Simulation summary

Crystal; Space group; System; Functional; Remark; Result
Gd2B3C2(010) slab; No. 65; 13.6 Å film; hybrid DFT (HSE06); doubtful: it includes the strain energy of another functional's geometry; surface energy σ 3.2 J m⁻²
ZrAuGaSn; No. 47; substitutional Tl on the Ga site, 1 in 8; DFT-LDA; -; N(E) within ~0.4 eV of EF 0.448 states/eV per atom
ScGe2TaO8; No. 119; substitutional Cl on the O site (site 1 of 2), 1 in 32; DFT (PBEsol); -; energy of substitution 4.1 eV
Sc6GeAs2Te3; No. 2; neutral As antisite on the Te site (site 2 of 2), 36-atom cell; DFT (r2SCAN); -; N(E) within ~0.4 eV of EF 0.353 states/eV per atom
PtTa2S4Se2; -; substitutional P on the Se site in a sheet, 1 in 10; DFT-LDA; doubtful; work function Φ 5.5 eV
Hf2RuSi2; No. 127; -; DFT (PBEsol); -; "N(E) within ~0.2 eV of EF 0.344 states/eV per atom; VRH shear modulus G 96.32 GPa; E_Hill 247.3 GPa; elastic modulus C11 286.0 GPa; elastic modulus C12 190.9 GPa; elastic modulus C13 123.7 GPa"
HfTi5N6; P4/mmm; O substituting for N (site 3 of 4), 1 in 24; DFT (r2SCAN); -; energy of substitution -1.7 eV
VBr2; No. 164; -; HISS; not the ground state; "calculated max. energy gap near EF 4.891 eV; calculated energy of the lowest unoccupied state relative to the highest occupied state 4.891 eV; largest local spin magnetic moment μ_spin 2.749 μ_B"
Sc4AuSe3; P2/c; (010) surface, 7.7 Å film; hybrid DFT (HSE06); -; work function Φ 3.4 eV
TbNiAl2; No. 63; -; hybrid DFT (HSE06); -; "N(E) within ~0.2 eV of EF 0.369 states/eV per atom; spin polarization around the Fermi energy -34.45 %; largest local spin magnetic moment μ_spin 6.101 μ_B"
Mn6Fe3CoNi2; No. 8; -; DFT (PBEsol); -; "calculated density 9.192 g/cm^3; average distance from each atom to its closest neighbor 2.386 angstrom; lattice parameter along the a axis 8.895 angstrom; cell length b 7.301 angstrom; c 4.259 angstrom; interaxial angle β in the conventional cell 118.4 deg"
benitoite-type BaSi4O9; -; substitutional Pb on the Si site (4-fold site), 1 in 8; rev-vdW-DF2; doubtful: it includes the strain energy of another functional's geometry; energy of substitution 7.5 eV